DFT results

According to rev-vdW-DF2, SnSTe [C2/m, No. 12] ((100) plane strained biaxially by -1.6%) has a volume of 29.2 Å³ per atom.
According to r2SCAN+rVV10, GeBi2Te4 [R-3m, No. 166] (+1.5% uniaxial deformation along [1-100]) has an energy relative to the unstrained cell of 1.327 meV/atom and a uniaxial stress, positive in tension of 0.882 GPa.